HfSn2S4Se2 [Cm], two-dimensional structure, N = 2 layers
functional: PBE+D3(BJ)
avg. NN distance rNN: 2.594 Å
vertical height h between the lowest and highest atoms: 9.136 Å
mean interlayer distance: 5.964 Å

NiFe [Pmma], (001) surface, 8.6 Å film
functional: DFT (PBEsol)
avg. NN distance rNN: 2.432 Å
height difference between the highest and lowest nuclei in the film: 6.937 Å
shortest nearest-neighbor distance: 2.413 Å

ZrTi2O(100) surface [Cmmm], 4.7 Å slab
functional: DFT (PBE)
avg. NN distance rNN: 2.148 Å
height difference between the highest and lowest nuclei in the film: 2.616 Å
shortest nearest-neighbor distance: 2.075 Å

Sr2CuO2Br2(100) surface [I4/mmm], 4.0 Å slab
functional: DFT (PBE)
avg. NN distance rNN: 2.369 Å
height difference between the highest and lowest nuclei in the film: 4.422 Å
shortest nearest-neighbor distance: 1.928 Å

Hf2ZrTa3N6(10-10) surface [P-62m], 13.7 Å slab
functional: DFT (PBE)
avg. NN distance rNN: 2.167 Å
height difference between the highest and lowest nuclei in the film: 12.25 Å
shortest nearest-neighbor distance: 2.019 Å

Ta2Co [I4/mcm], (101) surface, 9.7 Å film
functional: DFT (PBE)
avg. NN distance rNN: 2.516 Å
height difference between the highest and lowest nuclei in the film: 8.071 Å
shortest nearest-neighbor distance: 2.412 Å

CdZnTe2(11-20) surface [P3m1], 4.4 Å slab
functional: DFT (r2SCAN)
avg. NN distance rNN: 2.622 Å
height difference between the highest and lowest nuclei in the film: 2.915 Å
shortest nearest-neighbor distance: 2.571 Å

NbSiC2(10-10) surface [P6_3mc], 5.5 Å slab
functional: DFT (PBEsol)
avg. NN distance rNN: 1.911 Å
height difference between the highest and lowest nuclei in the film: 4.014 Å
shortest nearest-neighbor distance: 1.833 Å